formula	case	method	remark	result
cubic indium oxide	vacancy on the indium sublattice paired with zinc incorporated on the indium sublattice, charge -1, spin 1/2, on the In site with 6 O at a mean 2.18 Å and the In site with 6 O at a mean 2.19 Å, about C1 symmetry, nucleus: In with 6 O at 2.14 to 2.35 Å, 3.21 Å from the atom with the most spin	DD-PBE0 on HSE06 geometries	-	quadrupole coupling eQVzz/h of ¹¹⁵In 178 MHz; net spin on the atom (in its Voronoi cell) -0.002 electrons
aqueous deprotonation reaction [Ru(OH)(H$_{2}$O)$_{5}$]⁺ → [Ru(OH)$_{2}$(H$_{2}$O)$_{4}$] + H⁺	-	r2SCAN-D4/SMD//B3LYP-D4 with no outer waters and a literature proton hydration energy	the same calculation in ωB97M-V/SMD missed its lab check; the method's mean absolute error on like measurements is 4.0 log units	pKa at 25 °C 12.3
(Al, Ta) co-doped monoclinic Hf$_{0.5}$Zr$_{0.5}$O$_{2}$ (P21/c) with 6.25% Al and 6.25% Ta on the cation sites	zero stress, one Hf$_{14}$Zr$_{14}$Al$_{2}$Ta$_{2}$O$_{64}$ special quasirandom structure (SQS)	HSE06 on r2SCAN+rVV10 geometries	not checked against measurements	highest filled level relative to the polar Pca21 phase's (aligned at the anions) 0.04 eV; lowest empty level relative to the polar Pca21 phase's (aligned at the anions) -0.19 eV
N atom occupying a grain-boundary interstice in hcp Ru, asymmetric 70° boundary, (10 $\bar{6}$ $\bar{4}$ 1)/(8 $\bar{6}$ $\bar{2}$ $\bar{9}$)	site no. 2 of 130 in order of increasing energy from a machine-learning potential, 0.99 solutes per nm²	PBEsol + Landauer transport	the same calculation in r2SCAN missed its lab check on pure metals' clean boundaries	specific resistance added to the clean boundary's 0.007 fΩ m²; specific resistance 0.770 fΩ m²; mean electron reflection probability (incident from the (10 -6 -4 1) grain) 51.8 %; mean electron reflection probability (incident from the (8 -6 -2 -9) grain) 57.6 %; Landauer conductance per area 0.7111 ×10¹⁵ S/m²